Calculations on trigonal Ba2Cd2O2SeTe (P3m1, no. 156) with SOGGA yield a calculated bandgap of 0.78 eV.

With DFT (PBEsol), we obtain for tetragonal BeAu2Br4 (I-42m, no. 121) an atomic volume of 27.5 Å3/atom.

Calculations on tetragonal Ta2V (P4/nmm, no. 129) with GAM yield an atomic volume of 16.8 Å3/atom.

Calculations on tetragonal CrWSb4 (I422, no. 97) with SCAN yield a magnetization M of 0.53 μB per atom.

With DFT (LDA), we obtain for rhombohedral In3AlP3As (R3m, no. 160) a heat of formation of -0.29 eV/atom.

Calculations on BaCdOS (P63mc) with PET-OMAD-S+D3(BJ) (machine-learned potential) yield a lowest zone-center optical phonon frequency (negative if imaginary) of 49.00 cm⁻¹, a Tr(κL)/3 at room temperature of 3.697 W/(m·K), an in-plane (⊥ c) lattice thermal conductivity at room temperature of 3.957 W/(m·K), a lattice thermal conductivity in the c direction at room temperature of 3.177 W/(m·K) and an average κL at room temperature (isotopically pure) of 3.731 W/(m·K).

Calculations on rhombohedral BaHfBi2 (R-3m, no. 166) with rev-vdW-DF2 yield an atomic volume of 35.0 Å3/atom.

Calculations on zincblende gallium(III) antimonide with DFT (r2SCAN) yield a unit-cell parameter a of 6.132 angstrom, a D_calc of 5.516 g/cm^3, a mean nearest-neighbour distance of 2.655 angstrom and an average distance from Ga to its 4 nearest neighbors of 2.655 angstrom. Experimentally, GaSb (F-43m) has a = 6.096 Å (zincblende, 298 K) and a density of 5610 kg/m³ (zincblende, 298 K).